Calculated properties

Within r²SCAN, FeCo<sub>2</sub>Ge<sub>2</sub> (space group No. 51) is found to have an electrons per atom (filled shells, Ge 4p) of 3.0 and a band centre from the Fermi level (filled shells, Ge 4p) of -4.22 eV. Within r2SCAN+U shifted to the HSE06 gap, VZrCrO₆ (space group P4₂nm, No. 102) is found to have a refractive index at 589 nm (across c) of 2.96 and a refractive index at 589 nm (along c) of 3.09. Within r²SCAN, CrRh2Al8 (space group Immm) is found to have an elastic constant (C11) of 267 GPa, an elastic constant (C12) of 77.8 GPa, an elastic constant (C13) of 113 GPa, an elastic constant (C22) of 203 GPa, an elastic constant (C23) of 81.3 GPa and an elastic constant (C33) of 171 GPa. Sc<sub>4</sub>Ir<sub>2</sub>PdZn (space group No. 166) was studied in r²SCAN, where its interband ε2 (0.5 eV) equals 75, its interband ε2 (0.75 eV) equals 50, its interband ε2 (1 eV) equals 38, its interband ε2 (1.25 eV) equals 17, its interband ε2 (1.5 eV) equals 11 and its interband ε2 (2 eV) equals 9.9.